First-principles data

Q: What does DFT (PBE) give for a (11-20)-oriented Ca3SSe2 surface (No. 187) (4.1 Å thin film)?
A: The ionization potential (IP) is 5.4 eV.

Q: What does DFT (PBEsol) give for a (11-20)-oriented Al2CS surface (No. 160) (6.8 Å thin film)?
A: The ionization potential (IP) is 4.2 eV.